Simulation summary

r2SCAN meta-GGA gives SrCa2 in I4/mmm a mass density of 1.96 g/cm3.